Simulation summary

the reaction Rh(EtCp)(chd)* + O* → Rh(EtCp)* + cyclo[CH(O)CH2CH2CHCHCH]* on Rh(111) (chd: 1,3-cyclohexadiene) was studied in r2SCAN+rVV10//rev-vdW-DF2 (remark: the same calculation in rev-vdW-DF2 missed its lab check; the path may rise further; only an estimate, as no saddle converged; the slab's lower magnetic state isn't used), where its barrier height from the separately adsorbed reactants equals 0.80 eV.
the reaction MoCp(CO)2(NO)* + H* → Mo(CO)2(NO)* + CpH* on Mo(110) precovered with 11.4 H per nm² (1.75 nm² surface supercell) was studied in RPBE//rev-vdW-DF2 (remark: an adsorbed state may be short-lived; only an estimate, as no saddle converged), where its barrier height from the separately adsorbed reactants equals 4.84 eV.